Calculated properties

Calculations on the band of the antisymmetric C-H stretch of CH2 bonded to C and Si (mixed with the antisymmetric C-H stretch of CH2 bonded to two C; one mode per cell) at the reacting site after the step Si-H* + Si(nPr)Cl3 → Si-Si(nPr)Cl2* + HCl on H–Si(100)(2×1) with one Si–H bond per dimer atom (1.2 nm² cell) with rev-vdW-DF2 (remark: not checked against measurements; the product may have lower forms) yield an absolute IR intensity A per cell (E-field perpendicular to the surface) of 1.4 km/mol.
With r2SCAN+rVV10, we obtain for the band of the antisymmetric Si-O stretch of O bonded to C and Si (mixed with the O-C stretch of CH3 bonded to O; one mode per cell) at the reacting site after the step O-H* + Si(nPr)(OMe)3 → O-Si(OMe)3* + C3H8 on SiO2 (amorphous, surface OH: 4.1 nm⁻²) (1.5 nm² cell) (remark: not checked against measurements; one small patch, and a learned potential made the glass; the product may have lower forms) an absolute IR intensity A per cell (E-field perpendicular to the surface) of 67 km/mol.